{"compound": "europium aluminum hydride Eu2AlH7", "space_group": "C2/c, #15", "method": "DFT (r2SCAN)", "mean Bader basin volume (Eu) [Å³]": 19.5, "mean Bader basin volume (Al) [Å³]": 4.4, "mean Bader basin volume (H) [Å³]": 9.7}
{"compound": "Ra4La2RuSbO12", "space_group": "R-3m, #166", "method": "DFT (r2SCAN)", "mean Bader basin volume (Ra) [Å³]": 26.6, "mean Bader basin volume (La) [Å³]": 17.3, "mean Bader basin volume (Ru) [Å³]": 9.8, "mean Bader basin volume (Sb) [Å³]": 8.9, "mean Bader basin volume (O) [Å³]": 14.1}
{"compound": "iron nickel germanide Fe3Ni12Ge", "space_group": "P4/mmm, #123", "method": "DFT (r2SCAN)", "mean Bader basin volume (Fe) [Å³]": 10.1, "mean Bader basin volume (Ni) [Å³]": 11.0, "mean Bader basin volume (Ge) [Å³]": 12.5}
{"compound": "lithium thallium plutonium oxide Li2TlPuO6", "space_group": "R3, #146", "method": "DFT (r2SCAN)", "mean Bader basin volume (Li) [Å³]": 3.2, "mean Bader basin volume (Tl) [Å³]": 15.4, "mean Bader basin volume (Pu) [Å³]": 13.0, "mean Bader basin volume (O) [Å³]": 14.2}
{"compound": "La2Cu4Ga3Si", "space_group": "P-4m2", "method": "DFT (r2SCAN)", "mean Bader basin volume (La) [Å³]": 21.6, "mean Bader basin volume (Cu) [Å³]": 16.2, "mean Bader basin volume (Ga) [Å³]": 17.8, "mean Bader basin volume (Si) [Å³]": 18.7}
{"compound": "barium copper antimonide Ba2CuSb3", "space_group": "Fmmm, #69", "method": "r2SCAN+rVV10", "mean Bader basin volume (Ba) [Å³]": 29.2, "mean Bader basin volume (Cu) [Å³]": 21.1, "mean Bader basin volume (Sb) [Å³]": 38.9}
{"compound": "TlScTe2", "space_group": "R-3m", "method": "r2SCAN+rVV10", "mean Bader basin volume (Tl) [Å³]": 30.9, "mean Bader basin volume (Sc) [Å³]": 12.0, "mean Bader basin volume (Te) [Å³]": 40.7}
{"compound": "MgTiAl2", "space_group": "P4/mmm", "method": "DFT (r2SCAN)", "mean Bader basin volume (Mg) [Å³]": 5.7, "mean Bader basin volume (Ti) [Å³]": 14.5, "mean Bader basin volume (Al) [Å³]": 23.5}